rev-vdW-DF2 predicts that Mo₂S₃Te (Pm, No. 6) has a hole mass (harmonic mean over directions) of 1.024 m_e.
PBEsol gives Ga₂CO (P4̄m2, No. 115) a hole mass (harmonic mean over directions) of 0.530 m_e, a shear modulus (Hill average) of 85.69 GPa, a Young's modulus (Hill average) of 216.0 GPa, an elastic constant C11 of 311.4 GPa and an elastic constant C12 of 62.02 GPa.
r²SCAN gives Sr₂Ga₂Al₂Te₅S₃ (P1, No. 1) (remark: doubtful) a hole mass (harmonic mean over directions) of 0.843 m_e.
r²SCAN gives Mg₂PtO₄ (Pbam, No. 55) (remark: doubtful) a hole mass (harmonic mean over directions) of 3.121 m_e.
LMBJ gives YScAl₂N₄ (C2/m, No. 12) a hole mass (harmonic mean over directions) of 0.549 m_e.
r2SCAN+D3(BJ) gives CaZnAsI (R3̄m, No. 166) a hole mass (harmonic mean over directions) of 0.319 m_e.
r²SCAN gives GaVO4 (F-43m) (remark: doubtful) a hole mass (harmonic mean over directions) of 2.929 m_e.
PBEsol predicts that Na₃Tl₂Br₅ (C2/m, No. 12) has a hole mass (harmonic mean over directions) of 0.974 m_e.
PBEsol gives LiBiF₄ (I4₁/amd, No. 141) a hole mass (harmonic mean over directions) of 3.266 m_e.
PBEsol predicts that Al2S2Se (I41md) has a hole mass (harmonic mean over directions) of 1.834 m_e, a shear modulus (Hill average) of 19.57 GPa, a Young's modulus (Hill average) of 47.94 GPa, an elastic constant C11 of 70.21 GPa and an elastic constant C12 of 10.18 GPa.
rVV10 predicts that Ca2Ga2S5 (P-3m1) has a hole mass (harmonic mean over directions) of 0.645 m_e, a shear modulus (Hill average) of 21.31 GPa, a Young's modulus (Hill average) of 54.77 GPa, an elastic constant C11 of 86.25 GPa and an elastic constant C12 of 34.49 GPa.
EV93 gives Tl2CdF4 (I4/mmm) (remark: doubtful) a hole mass (harmonic mean over directions) of 1.767 m_e.